Computed values

VPtSe2Te2 [#164] was studied in rVV10, where its lowest optical phonon at the zone centre (negative if imaginary) equals 29.31 cm⁻¹.

Within DFT-PBEsol, IrCo3Ni2 [Amm2] is found to have a lowest optical phonon at the zone centre (negative if imaginary) of 114.8 cm⁻¹.

Within EAM (force field), AgCu8 [#139] is found to have a lowest optical phonon at the zone centre (negative if imaginary) of 50.22 cm⁻¹.

Within rVV10, C18H10Te4 [#2] is found to have a lowest optical phonon at the zone centre (negative if imaginary) of 26.47 cm⁻¹.

Within DFT-PBEsol, FeVO4 [C2/m] (remark: not the ground state; doubtful) is found to have a lowest optical phonon at the zone centre (negative if imaginary) of 114.2 cm⁻¹.

AgAuZnSiTe4 [I-4] was studied in PET-MAD-S 1.6 (machine-learned potential), where its lowest optical phonon at the zone centre (negative if imaginary) equals 26.62 cm⁻¹.

InPbBi [#8] was studied in DFT-r2SCAN, where its lowest optical phonon at the zone centre (negative if imaginary) equals 11.18 cm⁻¹.

Within SevenNet-0 (machine-learned potential), TiMo2TaSi4 [Pmm2] is found to have a lowest optical phonon at the zone centre (negative if imaginary) of 62.66 cm⁻¹.

Within PET-OMat-S+D3(BJ) (machine-learned potential), In2AlP3 [#44] is found to have a lowest optical phonon at the zone centre (negative if imaginary) of 64.12 cm⁻¹.

Within MACE-MPA-0 (machine-learned potential), RuNi5 [Amm2] is found to have a lowest optical phonon at the zone centre (negative if imaginary) of 112.6 cm⁻¹.

MnWP2 [#194] was studied in DFT-r2SCAN (remark: doubtful), where its lowest optical phonon at the zone centre (negative if imaginary) equals 96.50 cm⁻¹.

Within PET-OMat-S (machine-learned potential), MgSnZnSe3 [#156] is found to have a lowest optical phonon at the zone centre (negative if imaginary) of 29.84 cm⁻¹.

Within r2SCAN+rVV10, Hf4MoS8Te2 [#156] is found to have a lowest optical phonon at the zone centre (negative if imaginary) of 13.23 cm⁻¹.

Within DFT-PBEsol, CdSc2CSn [#123] is found to have a lowest optical phonon at the zone centre (negative if imaginary) of 68.81 cm⁻¹.

Within SevenNet-l3i5 (machine-learned potential), La3O [#182] is found to have a lowest optical phonon at the zone centre (negative if imaginary) of 10.22 cm⁻¹.

NaLu2NbO6 [#14] was studied in MACE-MPA-0 (machine-learned potential), where its lowest optical phonon at the zone centre (negative if imaginary) equals 56.52 cm⁻¹.

Pb3YTe4 [#65] was studied in PET-OMAD-S (machine-learned potential) (remark: doubtful: it relaxed to a cell whose proportions differ from the given one's by over 8%), where its lowest optical phonon at the zone centre (negative if imaginary) equals 14.72 cm⁻¹.

Within DFT-r2SCAN, rutile MgF2 [P42/mnm] is found to have a lowest optical phonon at the zone centre (negative if imaginary) of 84.53 cm⁻¹, a mean electronic relative permittivity of 1.951, a long-wavelength refractive index (mean over directions) of 1.397 and a birefringence (extraordinary less ordinary index) of 0.013. Measurements on it find an electronic permittivity of 1.9 (rutile), a refractive index of 1.39 (at 633 nm) and a size of the birefringence of 0.012 (single crystal, at 589.3 nm).

Within DFT-r2SCAN, Ti2MoIr2CoAl2 [#115] (remark: doubtful) is found to have a lowest optical phonon at the zone centre (negative if imaginary) of 118.1 cm⁻¹.

Y2TaCo2 [#71] was studied in SevenNet-0 (machine-learned potential), where its lowest optical phonon at the zone centre (negative if imaginary) equals 90.22 cm⁻¹.

YZr2Rh4Zn [#166] was studied in PET-MAD-S 1.6 (machine-learned potential), where its lowest optical phonon at the zone centre (negative if imaginary) equals 67.54 cm⁻¹.

Sc2MnCuC [#123] was studied in DFT-r2SCAN (remark: not the ground state; doubtful), where its lowest optical phonon at the zone centre (negative if imaginary) equals 75.26 cm⁻¹.

Within DFT-PBEsol, HfTi4W5 [#123] is found to have a lowest optical phonon at the zone centre (negative if imaginary) of 34.08 cm⁻¹.

NbMnRuGa [#216] was studied in DFT-PBEsol, where its lowest optical phonon at the zone centre (negative if imaginary) equals 195.1 cm⁻¹.